Simulation summary

- monoclinic Sc<sub>2</sub>SrO<sub>4</sub> [P2<sub>1</sub>/m]: r²SCAN ΔE<sub>f</sub> -3.6 eV/atom
- trigonal Zr<sub>2</sub>O [P-3m1]: SCAN (remark: doubtful: it includes the strain energy of another functional's geometry) ΔE<sub>f</sub> -2.0 eV/atom
- Mg3Sn2Te5 [C2/m]: r²SCAN+SOC (remark: doubtful: it includes the strain energy of another functional's geometry) ΔE<sub>f</sub> -0.7 eV/atom
- hexagonal Ga<sub>3</sub>RhIr<sub>2</sub>Mg<sub>3</sub> [P-62m]: PET-OMAD-S (machine-learned potential) ΔE<sub>f</sub> -0.5 eV/atom
- rhombohedral Ir<sub>3</sub>CoTa<sub>2</sub> [R-3m]: SevenNet-0 (machine-learned potential) ΔE<sub>f</sub> -0.4 eV/atom
- orthorhombic GeGa<sub>2</sub>O<sub>4</sub> [Ama2]: MACE-MPA-0 (machine-learned potential) ΔE<sub>f</sub> -1.8 eV/atom
- orthorhombic Sn<sub>4</sub>SSe<sub>2</sub>Te [Pmm2]: GGA-PBEsol ΔE<sub>f</sub> -0.4 eV/atom
- orthorhombic AlIrRuTa [Pmmm]: SCAN+rVV10 ΔE<sub>f</sub> -0.8 eV/atom
- orthorhombic In<sub>4</sub>BP<sub>4</sub>Bi [Imm2]: HSE06 ΔE<sub>f</sub> 0.0 eV/atom
- rhombohedral SnHfLaNaO<sub>6</sub> [R3]: LDA (remark: doubtful: it includes the strain energy of another functional's geometry) ΔE<sub>f</sub> -3.0 eV/atom
- triclinic SnPt<sub>4</sub>Si<sub>3</sub>S<sub>4</sub> [P1]: LAK (remark: doubtful: it includes the strain energy of another functional's geometry) ΔE<sub>f</sub> -0.7 eV/atom
- rhombohedral In<sub>4</sub>ZnN<sub>4</sub>S [R3m]: r²SCAN+rVV10 ΔE<sub>f</sub> -0.3 eV/atom
- orthorhombic CdGe<sub>2</sub>SiP<sub>4</sub> [Fmm2]: GGA-PBEsol ΔE<sub>f</sub> 0.0 eV/atom
- Hf2GaB6 [P6/mmm]: TM ΔE<sub>f</sub> -0.5 eV/atom
- rhombohedral GaIn<sub>3</sub>AsSb<sub>3</sub> [R3m]: MS0 ΔE<sub>f</sub> -0.1 eV/atom
- tetragonal CuNiPdSi [I-4m2]: GGA-PBEsol ΔE<sub>f</sub> -0.4 eV/atom
- rhombohedral AlTi<sub>2</sub>N [R-3m]: LDA (remark: doubtful: it includes the strain energy of another functional's geometry) ΔE<sub>f</sub> -1.5 eV/atom
- monoclinic AlB<sub>3</sub>SbAs<sub>3</sub> [Pm]: SCAN (remark: doubtful: it includes the strain energy of another functional's geometry) ΔE<sub>f</sub> 0.0 eV/atom
- hexagonal Rh<sub>3</sub>W [P6<sub>3</sub>/mmc]: TM ΔE<sub>f</sub> -0.3 eV/atom
- trigonal ThNa<sub>2</sub>Sb<sub>2</sub> [P-3m1]: r²SCAN ΔE<sub>f</sub> -0.8 eV/atom
- NbPd3Zn2 [P4/mmm]: GAM ΔE<sub>f</sub> -0.4 eV/atom
- HfTa2 [P-6m2]: vdW-DF3-opt1 ΔE<sub>f</sub> 0.2 eV/atom
- rhombohedral AlGa<sub>3</sub>In<sub>3</sub>As<sub>7</sub> [R3m]: r²SCAN ΔE<sub>f</sub> -0.4 eV/atom
- tetragonal SnAu<sub>8</sub>Si [P-42m]: GGA-PBEsol ΔE<sub>f</sub> 0.0 eV/atom